With PBEsol, we obtain for a (100)-oriented surface of MnP-type NiSi (5.2 Å thick) a density of states within about 0.2 eV of the Fermi level of 0.728 states/eV per atom.